First-principles data

gaseous AsH2I, name: iodoarsine by r2SCAN-D4//ωB97X-D3(BJ) (remark: not checked against measurements) -> AEA 1.42 eV
wurtzite AlN with 4.17% B and 4.17% Gd on the cation sublattice, σ = 0, monodomain, single SQS configuration, Al₄₄B₂Gd₂N₄₈ by r2SCAN (remark: not checked against measurements) -> 33 component of the piezoelectric stress tensor e 1.46 C/m2, 31 component of the piezoelectric stress tensor e -0.54 C/m2, 15 component of the piezoelectric stress tensor e -0.30 C/m2, substrate-clamped piezoelectric coefficient (e31,f) -0.98 C/m2
monolayer α-In₂Se₃ (tetrahedral side up) sliding over monolayer α-In₂Se₃ (tetrahedral side down) from the AbBcA BaCcB to the AbBcA CbAaC configuration, -4% equibiaxial strain, bottom-up stacking notation, uppercase anions by optB86b-vdW (remark: not checked against measurements; a layer's own planes slip at some shifts, so it may keep its form only by symmetry) -> unit-cell parameter frozen at the single-layer value for the imposed strain 3.885 Å, change in electrostatic potential difference across the slab (vacuum above minus vacuum below) -41.3 mV, switchable 2D polarization (half the absolute change in out-of-plane dipole moment per unit area) 0.183 pC/m
decomposition HCHO* → HCO* + H* over Si-terminated PtSi(011), indexed with b < a < c by r2SCAN+rVV10//rev-vdW-DF2 (remark: not checked against measurements) -> reaction energy at infinite separation of the adsorbed species 0.43 eV
clean Ru(0001) vs. amorphous SiO₂ with 4.1 OH/nm², initial uptake of tricarbonyl(trimethylenemethane)ruthenium after the inhibitor 1,3-dimethylimidazol-2-ylidene (100 Pa; a layer with a one-molecule gap in each cell wherever it stays, which leaves SiO2 with none), precursor pressure at the surface 10 Pa by transition-state theory on rev-vdW-DF2//r2SCAN+rVV10 (no better than guessing on published processes) (remark: this method missed its lab check on sticking probabilities; first steps on ideal surfaces, not a film's selectivity; one patch of a glass that a learned potential made; the limits are for a further step that takes 1 s or no time; the reference surface relaxed to a lower form; the slab has a lower form; this approach missed its lab check on selectivity; uptake on Ru(0001) is rough; uptake on SiO2 may be too high) -> lower bound on log10 of the ratio of uptake rates, Ru(0001) to SiO₂, at 250 °C -0.4, lower bound on log10 of the ratio of uptake rates, Ru(0001) to SiO₂, at 350 °C -0.3, orders of magnitude by which uptake on Ru(0001) is faster than on SiO₂ at 250 °C, upper limit 1.9, orders of magnitude by which uptake on Ru(0001) is faster than on SiO₂ at 350 °C, upper limit 3.7
atomic F coadsorbed with 9.9 preadsorbed AlF per nm² on Rh(111), A = 1.01 nm² by rev-vdW-DF2 (remark: the layer rearranges into a higher form than its reference, and a lower one may exist) -> shortest adsorbate-to-substrate F–Rh bond distance 2.01 Å
c-In₂O₃, Ni at an interstitial site (Niᵢ), at the chemical-potential limit giving the lowest formation energy, Δμ(Ni) = 0 eV (elemental reference) by r2SCAN with HSE06 band edges (remark: a lower state may be missing; not checked against measurements) -> E_form at the VBM (q = +2) -2.79 eV, ΔHf (EF = E_VBM + Eg/2) -0.18 eV
isolated neutral Kr–Pb atom pair, lowest electronic state found, head-on collision, vs. center-of-mass energy by scalar-relativistic LDA (remark: not checked against measurements) -> internuclear separation at closest approach for E = 300 eV 0.973 Å, internuclear separation at closest approach for E = 1000 eV 0.721 Å, internuclear separation at closest approach for E = 3000 eV 0.523 Å
bond scission in a free TeCl(NH₂) molecule to form TeCl and NH₂ by ωB97M-V//ωB97X-D3(BJ) (remark: not checked against measurements) -> ΔE_diss(0 K) 2.33 eV
elementary step cyclo[CH₂CH₂CHCHCH]* → c-C5H6* + H* on CoSi₂(110) (Co/Si termination) by RPBE//rev-vdW-DF2 (remark: not checked against measurements) -> reaction energy at infinite separation of the adsorbed species 0.12 eV
amorphous SiO2 with 4.1 OH per nm², C atom (in a molecule with no bond to the surface; bonded to O and W; one of 6 alike) of intact adsorbed W(CO)6, coverage 0.69 per nm² by r2SCAN ΔSCF on r2SCAN+rVV10 geometries (remark: its lab check passed, but had no case like this; one small patch, and a learned potential made the glass; the surface is metastable, as it has a lower form) -> binding energy Eb of the carbon 1s level with respect to the vacuum level of the surface without adsorbates (calibrated to one measured line) 292.77 eV
unsupported 10-cation-layer (011) slab cleaved from ferroelectric o-ZrO₂ (Pca21), bulk polarization along c, pristine surfaces, named by the polarization of the unrelaxed slab by r2SCAN+rVV10 (remark: not checked against measurements; the film left that phase as it relaxed, and what it became depends on the search) -> separation of cation layers 7 and 8 (layer 1 at the face with positive polarization charge) 1.296 Å, separation of cation layers 8 and 9 (layer 1 at the face with positive polarization charge) 2.503 Å, separation of cation layers 9 and 10 (layer 1 at the face with positive polarization charge) 1.135 Å
the aqueous oxidation of the Si-Si bond of SiH2(SiH3)-SiH3 (a cluster model of silicon) by Br2, 3 further explicit waters, etchant at 1 mol/L, one-step oxidation by B3LYP-D4/C-PCM (remark: this method missed its lab check; a lower path may exist) -> Gibbs free energy increase at 25 °C between the two points that define the ωB97M-V barrier 68.9 kJ/mol
SiY (Cmcm, orthorhombic), single Si self-diffusion hop by the vacancy mechanism, migration path of 4.28 Å, initial-to-final site vector (-1, 0, 0) in crystal coordinates by PBEsol (remark: not checked against measurements; not relaxed in its magnetic state) -> saddle-point energy relative to the initial state 4.28 eV
ZnO (P63mc) with Be on 6.25% of the Zn sites (2.6×10²¹ cm⁻³), periodic array of neutral dopants, at the undoped r2SCAN lattice, no spin-orbit coupling by r2SCAN (remark: not checked against measurements) -> VBM shift upon doping, with host-core alignment -0.072 eV, Bloch character retained by the valence band edge 87 %, beryllium character of the valence band edge 0.0 %, host-core-aligned shift of the conduction band minimum (CBM) with doping 0.044 eV, spectral weight retained by the conduction band edge 99 %, Be share of the CB edge 1.9 %
gas-phase dissociative ionization e⁻ + ZnCl2(PMe3) → ZnCl(PMe3) + Cl⁺ + 2 e⁻ by PBE0-D3(BJ)//ωB97X-D3(BJ) (remark: not checked against measurements) -> thermodynamic threshold energy at 0 K 17.60 eV